Simulation summary

- zinc-blende SiGe (F-43m), vacancy of Si next to interstitial H, an ordered alloy, charge -1, spin 1, about C3v symmetry, nucleus: Ge with 4 Si at 2.40 to 2.42 Å, 4.09 Å from the atom with the most spin, mean of 6 alike: HSE06 hybrid DFT net spin on the atom (in its Voronoi cell) 0.032 electrons, net s spin on the atom (in its PAW sphere) 0.003 electrons, net p spin on the atom (in its PAW sphere) 0.017 electrons, net d spin on the atom (in its PAW sphere) 0.001 electrons